Simulation summary

When NdO(NO$_3$) in Pcca, #54 is calculated with r²SCAN+rVV10, the minimum nitrogen–oxygen bond distance d$_{min}$ is 1.20 Å and the minimum neodymium–oxygen bond distance d$_{min}$ is 2.31 Å.